Calculations on CH₃C(O)O/Cu(111) with optB88-vdW//rev-vdW-DF2 (remark: the same calculation in rev-vdW-DF2 missed its lab check) yield a ΔE_f (vs. CH₄(g), H₂O(g), H₂(g)) of 1.54 eV.
With r2SCAN+rVV10//rev-vdW-DF2, we obtain for ZnO/Mo(110) (remark: the same calculation in rev-vdW-DF2 missed its lab check; some starts fell apart, so it may be short-lived) a formation energy w.r.t. Zn(s) + H₂O(g) + H₂(g) of -0.66 eV.
With RPBE//rev-vdW-DF2, we obtain for CH₃C(C)C(CH)CH₃/Ru(101̄1) (remark: the same calculation in rev-vdW-DF2 missed its lab check) a ΔE_form (ref. CH₄(g) and H₂(g)) of 5.64 eV.
With optB88-vdW//rev-vdW-DF2, we obtain for adsorbed COOH on silicon-terminated MoSi₂(101̄1) (hexagonal polymorph) (remark: the same calculation in rev-vdW-DF2 missed its lab check; the surface itself rearranges) a ΔE_f (vs. H₂O(g), CH₄(g), H₂(g)) of 1.10 eV.
With rev-vdW-DF2, we obtain for IrI₂ on the mixed aluminum/iridium-terminated IrAl (110) surface (remark: this method missed its lab check) a formation energy w.r.t. Ir(s) + HI(g) + H₂(g) of -2.51 eV.
Calculations on F interstitial in amorphous In-Ga-O (In:Ga = 3:1) (fluoride bridging three In atoms when the charge is -1, In–F bonds 2.25 Å, 2.36 Å and 2.37 Å long, E_F at the conduction band bottom, F chemical potential taken from ½F₂) with HSE06 (relaxed in HSE06) (remark: a learned potential made the glass; not checked against measurements; one site in one model) yield a formation energy in charge state -1 of -2.74 eV.
Calculations on a substitutional chlorine impurity (Cl_O) in amorphous In-Ga-Zn-O of composition In:Ga:Zn = 3:2:1 (mean over sites, Fermi level at the conduction band minimum, against ½Cl₂ and ½O₂) with DFT-r2SCAN (remark: a learned potential made the glass; not checked against measurements) yield a formation energy in charge state +1 of 1.57 eV.
With rev-vdW-DF2, we obtain for NH2N adsorbed on W(110) (remark: this method missed its lab check) a ΔE_form (ref. NH₃(g) and H₂(g)) of -0.48 eV.